When HfTi2W3N6 in P3m1 (-1% biaxial strain in the (0001) plane) is calculated with PET-OMAD-S (machine-learned potential), the strain energy is 3.656 meV/atom and the mean in-plane stress σ_∥ (positive = tensile) is -6.018 GPa.
When SiGe in P3m1 (+2% uniaxial strain along [0001]) is calculated with DFT (r2SCAN), the strain energy is 4.657 meV/atom and the longitudinal stress in uniaxial tension (+) or compression (−) is 3.378 GPa.
We ran PET-OMat-S (machine-learned potential) on VN in P63/mmc (+1% biaxial strain in the (0001) plane) and found that its strain energy is 3.689 meV/atom and its mean in-plane stress σ_∥ (positive = tensile) is 6.678 GPa.
We ran MACE-MPA-0+D3(BJ) (machine-learned potential) on ordered LaCl1.5I1.5 in Amm2 (-0.75% uniaxial strain along [100]) and found that its strain energy is 0.273 meV/atom and its longitudinal stress in uniaxial tension (+) or compression (−) is -0.376 GPa.
We ran PET-OMAD-S (machine-learned potential) on NaMgVO4 in Cmcm (+2% uniaxial strain along [001]) and found that its strain energy is 2.035 meV/atom and its longitudinal stress in uniaxial tension (+) or compression (−) is 2.671 GPa.
We ran DFT-PBE on tungsten(VI) oxide in Pm-3m (+3% biaxial strain in the (001) plane, other dimensions held) and found that its strain energy is 45.96 meV/atom and its mean in-plane stress σ_∥ (positive = tensile) is 16.22 GPa.
When tetragonal BaTiO3 in P4mm (+0.8% biaxial strain in the (100) plane) is calculated with DFT-PBE (remark: doubtful: it includes the strain energy of another functional's geometry), the strain energy is -3.704 meV/atom.
When ordered Ge1.5Si1.5N4 in P-6 (+2.4% biaxial strain in the (11-20) plane, other dimensions held) is calculated with PET-OMat-S (machine-learned potential), the strain energy is 19.19 meV/atom and the mean in-plane stress σ_∥ (positive = tensile) is 10.47 GPa.
We ran SevenNet-l3i5 (machine-learned potential) on Ti2HfCN2 in P3m1 (-1% biaxial strain in the (0001) plane) and found that its strain energy is 3.117 meV/atom and its mean in-plane stress σ_∥ (positive = tensile) is -4.747 GPa.
We ran EAM (force field) on Fe3CoNi2 in C2/m (+2% uniaxial strain along [001], other dimensions held) and found that its strain energy is 3.165 meV/atom and its longitudinal stress in uniaxial tension (+) or compression (−) is 4.282 GPa.
When Y3TaO7 in C222_1 (-3% biaxial strain in the (001) plane) is calculated with MACE-MPA-0 (machine-learned potential), the strain energy is 17.66 meV/atom and the mean in-plane stress σ_∥ (positive = tensile) is -6.679 GPa.
When Nb4AsP3 in C2 (+2.25% biaxial strain in the (010) plane) is calculated with PET-MAD-S 1.6 (machine-learned potential), the strain energy is 15.44 meV/atom and the mean in-plane stress σ_∥ (positive = tensile) is 6.668 GPa.
We ran rSCAN on magnesium silicon nitride in R3m (+3% biaxial strain in the (0001) plane) and found that its strain energy is 23.59 meV/atom and its mean in-plane stress σ_∥ (positive = tensile) is 11.19 GPa.
We ran PET-OMat-S (machine-learned potential) on TiNbRu2 in P4/mmm (-1.5% uniaxial strain along [110]) and found that its strain energy is 2.129 meV/atom and its longitudinal stress in uniaxial tension (+) or compression (−) is -2.949 GPa.
We ran DFT-PBEsol on c-boron nitride (+3% biaxial strain in the (111) plane, other dimensions held) and found that its strain energy is 32.55 meV/atom and its mean in-plane stress σ_∥ (positive = tensile) is 27.91 GPa.
We ran EAM (force field) on TiTa in Cmmm (+3% biaxial strain in the (001) plane, other dimensions held) and found that its strain energy is 30.52 meV/atom and its mean in-plane stress σ_∥ (positive = tensile) is 8.660 GPa.
When aluminium fluoride in Pm-3m (-1% biaxial strain in the (001) plane) is calculated with vdW-DF-cx, the strain energy is 2.673 meV/atom and the mean in-plane stress σ_∥ (positive = tensile) is -3.592 GPa.
When PbGe in P6_3mc (+1.5% biaxial strain in the (11-20) plane, other dimensions held) is calculated with PET-OMAD-S (machine-learned potential), the strain energy is 3.336 meV/atom and the mean in-plane stress σ_∥ (positive = tensile) is 1.161 GPa.
When GeSi3C3Sn in Pmm2 (+3% uniaxial strain along [100], other dimensions held) is calculated with DFT-PBE (remark: doubtful), the strain energy is 10.63 meV/atom.
When Cu2CdSnO4 in C2/m (+1.5% biaxial strain in the (001) plane, other dimensions held) is calculated with DFT-PBEsol, the strain energy is 5.878 meV/atom and the mean in-plane stress σ_∥ (positive = tensile) is 4.660 GPa.
We ran DFT-PBEsol on Ga6SbAs5 in P3m1 (+4.5% biaxial strain in the (11-20) plane, other dimensions held) and found that its strain energy is 43.39 meV/atom and its mean in-plane stress σ_∥ (positive = tensile) is 5.890 GPa.
We ran DFT (LDA) on SnGeSi4 in Imm2 (-0.75% biaxial strain in the (001) plane) and found that its strain energy is 1.138 meV/atom and its mean in-plane stress σ_∥ (positive = tensile) is -1.091 GPa.
We ran DFT-PBE on ordered GaSb0.75As0.25 in Cm (-1% biaxial strain in the (001) plane) and found that its strain energy is 1.850 meV/atom and its mean in-plane stress σ_∥ (positive = tensile) is -0.967 GPa.
When ordered AgInSe0.5Te1.5 in C2 (-1.2% biaxial strain in the (001) plane) is calculated with PET-MAD-S 1.6+D3(BJ) (machine-learned potential), the strain energy is 1.258 meV/atom and the mean in-plane stress σ_∥ (positive = tensile) is -0.514 GPa.
We ran PET-OMAD-S (machine-learned potential) on TlInSeTe in Ima2 (-1% biaxial strain in the (010) plane) and found that its strain energy is 0.990 meV/atom and its mean in-plane stress σ_∥ (positive = tensile) is -0.559 GPa.
When Cs2InSbBr6 in Fm-3m (-3% biaxial strain in the (111) plane) is calculated with DFT-PBE, the strain energy is 3.147 meV/atom and the mean in-plane stress σ_∥ (positive = tensile) is -0.396 GPa.
We ran PBE+D3(BJ) on CuAu-ordered GaAlN2 in P-4m2 (-1.5% biaxial strain in the (110) plane) and found that its strain energy is 4.219 meV/atom and its mean in-plane stress σ_∥ (positive = tensile) is -4.065 GPa.
We ran PET-OMat-S (machine-learned potential) on NiAs-type molybdenum mononitride (+4.5% uniaxial strain along [11-20], other dimensions held) and found that its strain energy is 29.43 meV/atom and its longitudinal stress in uniaxial tension (+) or compression (−) is 19.64 GPa.
We ran MACE-MPA-0+D3(BJ) (machine-learned potential) on ordered SnS1.25Se0.75 in P3m1 (+2.4% biaxial strain in the (0001) plane, other dimensions held) and found that its strain energy is 11.88 meV/atom and its mean in-plane stress σ_∥ (positive = tensile) is 3.151 GPa.
We ran PET-MAD-S 1.6 (machine-learned potential) on TlAlSe2 in I4/mcm (+1.5% biaxial strain in the (100) plane) and found that its strain energy is 2.696 meV/atom and its mean in-plane stress σ_∥ (positive = tensile) is 1.050 GPa.
We ran PBE+D3 on tetragonal AgI in P4/nmm (-1.5% biaxial strain in the (001) plane) and found that its strain energy is 0.672 meV/atom and its mean in-plane stress σ_∥ (positive = tensile) is -0.236 GPa.
When TiNb3O8 in Immm (-1% biaxial strain in the (001) plane) is calculated with CHGNet 0.3.0 (machine-learned potential), the strain energy is 2.255 meV/atom and the mean in-plane stress σ_∥ (positive = tensile) is -3.282 GPa.